DFT results

β-GaS, on the lattice of GaSe / r²SCAN+D3(BJ) / average distance from each atom to its closest neighbor: 2.385 Å / ⟨d_NN⟩ (S site, 3-fold coordination): 2.385 Å
ZrSi3O8 (#5), +4.5% shear strain between [010] and [100] / DFT (PBEsol) / average distance from each atom to its closest neighbor: 1.651 Å / minimum first-shell coordination distance d_min of O: 1.618 Å / longest O–neighbour distance in the first coordination sphere: 1.634 Å
InAuNiZr2 (#65), +2.4% shear strain between [001] and [010] / DFT (PBEsol) / average distance from each atom to its closest neighbor: 2.660 Å / minimum first-shell coordination distance d_min of In: 2.866 Å / longest In–neighbour distance in the first coordination sphere: 3.375 Å
GeBi2Te4, nanosheet, -1.6% uniaxial strain in its plane, at right angles to a shortest lattice vector / DFT (PBE) / average distance from each atom to its closest neighbor: 3.032 Å / vertical distance between the top and bottom atoms: 11.12 Å / minimum first-shell coordination distance d_min of Ge: 3.005 Å / longest Ge–neighbour distance in the first coordination sphere: 3.019 Å / in-plane lateral strain: 0.378 %
Al2SnGeO6 (#146), +2.4% biaxial strain in the (0001) plane, other dimensions held / DFT (PBEsol) / average distance from each atom to its closest neighbor: 1.962 Å / minimum first-shell coordination distance d_min of Sn: 2.338 Å / longest Sn–neighbour distance in the first coordination sphere: 2.338 Å
CdTe (#225), on the lattice of YbTe / DFT (PBE) / average distance from each atom to its closest neighbor: 3.175 Å / ⟨d_NN⟩ (Cd site, 6-fold coordination): 3.175 Å
VTaN2 (#174), +1.5% uniaxial strain along [1-100], other dimensions held / DFT (PBE) / average distance from each atom to its closest neighbor: 2.025 Å / minimum first-shell coordination distance d_min of V: 1.934 Å / longest V–neighbour distance in the first coordination sphere: 2.107 Å
Bi2SeTe2, nanosheet / DFT (PBEsol) / average distance from each atom to its closest neighbor: 3.001 Å / vertical distance between the top and bottom atoms: 7.371 Å / lattice constant a: 4.265 Å / ⟨d_NN⟩ (Bi site, 6-fold coordination): 3.082 Å
Ti2SrBaO6 (#225), +1.5% biaxial strain in the (001) plane, other dimensions held / DFT (r2SCAN) / average distance from each atom to its closest neighbor: 2.159 Å / minimum first-shell coordination distance d_min of Sr: 2.819 Å / longest Sr–neighbour distance in the first coordination sphere: 2.840 Å
Mg5Pb (R32), on the lattice of Mg5Au / DFT (r2SCAN) / average distance from each atom to its closest neighbor: 3.007 Å / ⟨d_NN⟩ (Pb site, 12-fold coordination): 3.041 Å
Si2GeSn (#156), +2.4% biaxial strain in the (10-10) plane, other dimensions held / DFT (PBE) / average distance from each atom to its closest neighbor: 2.498 Å / minimum first-shell coordination distance d_min of Si: 2.423 Å / longest Si–neighbour distance in the first coordination sphere: 2.606 Å
Hg2SSe (#115), on the lattice of Cd2SSe / DFT (PBE) / average distance from each atom to its closest neighbor: 2.606 Å / ⟨d_NN⟩ (Hg site, 4-fold coordination): 2.627 Å
VHfTe4, nanosheet / DFT (PBEsol) / average distance from each atom to its closest neighbor: 2.746 Å / vertical distance between the top and bottom atoms: 3.611 Å / lattice constant a: 3.725 Å / b: 6.410 Å / ⟨d_NN⟩ (Te site, 3-fold coordination): 2.778 Å
In6PAs4Sb (#156), +2.4% uniaxial strain along [0001], other dimensions held / DFT (PBE) / average distance from each atom to its closest neighbor: 2.694 Å / minimum first-shell coordination distance d_min of As: 2.700 Å / longest As–neighbour distance in the first coordination sphere: 2.725 Å
Fe2Ni2Co (#139), on the lattice of CoNi2Al2 / DFT (PBE) / average distance from each atom to its closest neighbor: 2.446 Å / ⟨d_NN⟩ (Fe site, 8-fold coordination): 2.460 Å
CdMgS2 (#156), on the lattice of MgCdSe2 / DFT (PBE) / average distance from each atom to its closest neighbor: 2.618 Å / ⟨d_NN⟩ (S site, 4-fold coordination): 2.641 Å